First-principles data

MgMn4Co2Ni3 (space group Pm); r2SCAN; calculated VBM–CBM gap: 0.00 eV
CuFe2InTe4 (space group I-42m); HSE06; calculated VBM–CBM gap: 1.63 eV
TlAg(CN)2 (space group P4/mmm); r2SCAN; formation energy per atom: 0.34 eV/atom
MnS (space group Pbcm); r2SCAN; maximum on-site magnetic moment: 4.07 μ_B; net magnetization: 0.00 T; energy advantage of parallel spin alignment over the best alternative arrangement: -147 meV per magnetic atom; vs experiment: MnS (α, Fm-3m): ordered moment 5 μB (for Mn, low temperature, neutron diffraction)